Simulation summary

At the harmonic transition-state theory on RPBE//rev-vdW-DF2 level, the reaction HCOOH* → HCO* + OH* on Ru(0001) precovered with 11.8 F per nm² (1.02 nm² cell) (remark: the barrier may be too high, as the path starts above the reactants' lowest state) shows a log₁₀ of the forward rate constant kf (s⁻¹) at 200 °C of -15.6, a log₁₀ of the forward rate constant kf (s⁻¹) at 300 °C of -10.8, a log₁₀ of the forward rate constant kf (s⁻¹) at 400 °C of -7.4, a log10 of the site-normalized backward rate constant in s⁻¹ at unit coverages, 300 °C of 10.1 and a common logarithm of the reaction probability per surface collision from the gas phase at 300 °C, layer blocking not included of -24.1.
According to harmonic transition-state theory on rev-vdW-DF2, the dissociation of adsorbed Ir(CH2CHCH2)(CO)3 to adsorbed Ir(CO)3 and CH2CHCH2 on the Ir(111) surface with NH preadsorbed at a coverage of 5.6 nm⁻² (periodic surface cell of 1.61 square nanometres) (remark: this method missed its lab check on clean surfaces' barriers; a bond is so stretched that an adsorbate may be little more than its pieces; a ligand is bound by another atom than usual; the layer rearranges into a higher form than its reference, and a lower one may exist; an adsorbed state may be short-lived; the layer has a lower arrangement that the search missed; the barrier may be far too high, as the path may not begin at the reactant's lowest pose; the search may have missed a lower arrangement of the layer; the barrier may be far too high, as the top wasn't joined to the reactant; no saddle, as the path falls straight to the products; may be too fast, as any rise to the separated fragments isn't counted) has a log₁₀ of the forward rate constant kf (s⁻¹) at 200 °C of 3.2, a log₁₀ of the forward rate constant kf (s⁻¹) at 300 °C of 4.8 and a log₁₀ of the forward rate constant kf (s⁻¹) at 400 °C of 6.0.
At the harmonic transition-state theory on optB88-vdW//rev-vdW-DF2 level, the surface reaction CH3CH(CH3)OH_ads → CH3CH(CH3)O_ads + H_ads on Rh(111) with 6.0 × 10¹⁴ cm⁻² of preadsorbed Cl (periodic surface cell of 1.01 square nanometres) (remark: the same calculation in rev-vdW-DF2 missed its lab check on clean surfaces' barriers; may be too fast, as any rise to the separated fragments isn't counted) shows a log₁₀ of the forward rate constant kf (s⁻¹) at 200 °C of 1.8, a log₁₀ of the forward rate constant kf (s⁻¹) at 300 °C of 3.7 and a log₁₀ of the forward rate constant kf (s⁻¹) at 400 °C of 5.0.
According to harmonic transition-state theory on RPBE//rev-vdW-DF2, the reaction H2O* → OH* + H* on Mo(110) precovered with 1.7 C6H6 per nm² (1.75 nm² cell) has a log₁₀ of the forward rate constant kf (s⁻¹) at 200 °C of 8.0, a log₁₀ of the forward rate constant kf (s⁻¹) at 300 °C of 8.8, a log₁₀ of the forward rate constant kf (s⁻¹) at 400 °C of 9.3 and a log10 of the site-normalized backward rate constant in s⁻¹ at unit coverages, 300 °C of -0.3.